| compound | space group | case | method | density of states within about 0.2 eV of the Fermi level [states/eV per atom] |
|---|---|---|---|---|
| Si2CGe | P3m1 | +2.4% uniaxial strain along [11-20] | LAK | 0.119 |